Calculated properties

SiOS (C2); r2SCAN+rVV10; bulk modulus K: 18 GPa
LiGdHg7Cd7Te8Se8 (Pm); r2SCAN+rVV10; bulk modulus K: 34 GPa
Sc2Hf6Ga3C4Br (P-6m2); r²SCAN; bulk modulus K: 134 GPa
LaNiGe (I41md); r²SCAN; bulk modulus K: 94 GPa
Th2CmO6 (Immm); r²SCAN; bulk modulus K: 187 GPa
GaAlAs2O8 (P-1); r2SCAN+rVV10; bulk modulus K: 235 GPa
Cs2NaTaTe4 (C2/c); r2SCAN+rVV10; bulk modulus K: 11 GPa
CsSc19C14 (I4/m); r²SCAN; bulk modulus K: 108 GPa
Li2WO4 (Fd-3m); r²SCAN; bulk modulus K: 73 GPa
weberite-type La3NbO7 (Pnma); r²SCAN; bulk modulus K: 111 GPa
NaSr4O4F (I4/m); r²SCAN; bulk modulus K: 77 GPa
MgZnTe2 (I-42d); r²SCAN; bulk modulus K: 43 GPa
Ca3TeO6 (P-31c); r²SCAN; bulk modulus K: 102 GPa
LiAlGeTe4 (I-4); r2SCAN+rVV10; bulk modulus K: 26 GPa
Ba2TeCl2 (I4/mmm); r2SCAN+rVV10; bulk modulus K: 30 GPa
MgSb2O6 (P-31m); r²SCAN; bulk modulus K: 129 GPa